First-principles data

* 4H-SiC, titanium incorporated on the silicon sublattice complexed with an oxygen interstitial, 4H structure, net charge -2, Cs-symmetric geometry: HSE06 at r2SCAN's lattice mean separation of the defect's oxygen atom from 3 neighbouring silicon atoms 1.788 angstrom
* sinoite (Si2N2O), oxygen antisite on the nitrogen site, q = +1, point group C1: PBEsol at r2SCAN's lattice mean separation of the defect's oxygen atom from 3 neighbouring silicon atoms 1.786 angstrom
* β-Si3N4, oxygen incorporated on the nitrogen sublattice, C3h-symmetric defect, net charge +1: PBEsol at r2SCAN's lattice mean separation of the defect's oxygen atom from 3 neighbouring silicon atoms 1.797 angstrom